- α-cristobalite SiO2(101) slab with single (Q3) silanols at a coverage of 4.9 nm⁻², O atom (in Cl3H2HfO2Y; bonded to 2 H and Y) of the adsorbed product of the step Y-O-H* + HfCl4 → Y-O-HfCl3* + HCl (earlier: YCp3 binds at O-H and loses Cp as CpH, then H2O replaces the grafted group's Cp with OH, releasing CpH (twice)), adsorption density 0.61 nm⁻²: HSE06 ΔSCF on r2SCAN+rVV10 geometries (remark: its lab check passed, but had no case like this; one OH had gained or lost an atom beforehand, which the equation doesn't show; the product may have lower forms) core-level O 1s binding energy (from the vacuum level of the adsorbate-free surface, calibrated to one measured line) 539.89 eV, core-level O 1s binding-energy shift (relative to the substrate's own line) 1.94 eV